DFT results

1. half-Heusler YNiBi: MS2 atomic volume 21.9 Å³ per atom